Calculated properties

Task: estimate the EAM (force field) result for ZrNi5 (space group Cmmm, orthorhombic) (-0.8% [010] uniaxial strain).
Answer: lowest Γ-point phonon frequency excluding acoustic modes (imaginary reported as negative) 126.9 cm⁻¹

Q: What does HSE06 hybrid DFT give for MgAl2Se4 (space group I-42m, tetragonal)?
A: The lowest Γ-point phonon frequency excluding acoustic modes (imaginary reported as negative) is 92.60 cm⁻¹.

Q: What does r2SCAN meta-GGA give for ScTi2TaO8 (space group I-4m2, tetragonal)?
A: The lowest Γ-point phonon frequency excluding acoustic modes (imaginary reported as negative) is 103.7 cm⁻¹.

Q: What does DFT (PBEsol) give for Pb3Si2 (space group R-3m, rhombohedral)?
A: The lowest Γ-point phonon frequency excluding acoustic modes (imaginary reported as negative) is 16.22 cm⁻¹.

Task: estimate the DFT (PBEsol) result for NaAgLiSb (space group P63mc) (+0.5% biaxial strain in the (0001) plane).
Answer: lowest Γ-point phonon frequency excluding acoustic modes (imaginary reported as negative) 40.13 cm⁻¹

Q: What does r²SCAN+D3(BJ) give for ZrTiTe4 (space group C2/m, monoclinic)?
A: The lowest Γ-point phonon frequency excluding acoustic modes (imaginary reported as negative) is 55.29 cm⁻¹.

Task: estimate the DFT (PBEsol) result for Be2CuAlTe4 (space group I-42m, tetragonal) (pressure: 1.5 GPa).
Answer: lowest Γ-point phonon frequency excluding acoustic modes (imaginary reported as negative) 73.26 cm⁻¹, average electronic part of the relative permittivity 8.690 and polarization-averaged long-wavelength refractive index 2.948

Task: estimate the r²SCAN+D3(BJ) result for C2F6S (space group P21/m) (at 4 GPa).
Answer: lowest Γ-point phonon frequency excluding acoustic modes (imaginary reported as negative) 20.25 cm⁻¹

Q: What does DFT (PBEsol) give for MgSc2Se2Te2 (space group P1, triclinic)?
A: The lowest Γ-point phonon frequency excluding acoustic modes (imaginary reported as negative) is 47.14 cm⁻¹, the average electronic part of the relative permittivity is 6.454 and the polarization-averaged long-wavelength refractive index is 2.540.

Task: estimate the HSE06 hybrid DFT result for D019 WCo3 (space group P63/mmc) (-2% biaxial strain in the (0001) plane) (remark: doubtful).
Answer: lowest Γ-point phonon frequency excluding acoustic modes (imaginary reported as negative) 114.5 cm⁻¹

Q: What does HISS+SOC give for MgGeP2 (space group I-42d) (+2% biaxial strain in the (100) plane, other dimensions held)?
A: The lowest Γ-point phonon frequency excluding acoustic modes (imaginary reported as negative) is 127.7 cm⁻¹.

Task: estimate the rVV10 result for Ti2MoS5Se (space group Cm, monoclinic) (lattice fixed to that of W2MoS5Se).
Answer: lowest Γ-point phonon frequency excluding acoustic modes (imaginary reported as negative) 71.22 cm⁻¹

Q: What does r2SCAN meta-GGA give for AlBP2 (space group Pmn21, orthorhombic) (+2.25% [100] uniaxial strain)?
A: The lowest Γ-point phonon frequency excluding acoustic modes (imaginary reported as negative) is 114.2 cm⁻¹, the directionally averaged lattice thermal conductivity κL at 300 K is 58.16 W/m·K and the mean κ_lat of the monoisotopic crystal at T = 300 K is 58.83 W/m·K.

Q: What does DFT-LDA give for Ge3Pb5 (space group R3m, rhombohedral)?
A: The lowest Γ-point phonon frequency excluding acoustic modes (imaginary reported as negative) is 18.86 cm⁻¹.

Q: What does MACE-MPA-0 (machine-learned potential) give for La2PtAl3 (space group R-3m, rhombohedral)?
A: The lowest Γ-point phonon frequency excluding acoustic modes (imaginary reported as negative) is 65.95 cm⁻¹.

Q: What does DFT (PBEsol) give for Ca8LiPd3 (space group P422, tetragonal)?
A: The lowest Γ-point phonon frequency excluding acoustic modes (imaginary reported as negative) is 29.05 cm⁻¹.